Simulation summary

triclinic BaSc2(SeO3)4 (space group No. 2), p-type carriers; r²SCAN+SOC; Seebeck coefficient at 600 K (doping 1e+18 per cm³) 717 μV/K; Seebeck coefficient at 600 K (doping 1e+19 per cm³) 518 μV/K; Seebeck coefficient at 600 K (doping 1e+20 per cm³) 322 μV/K; Seebeck coefficient at 600 K (doping 1e+21 per cm³) 135 μV/K